Calculated properties

Rb3BiO4 (P2/c) was studied in HSE06, where its calculated E_g equals 2.35 eV.
Within DD-r²SCANH with spin-orbit coupling, Zr2Br3Cl (Pm) is found to have a calculated E_g of 0.52 eV.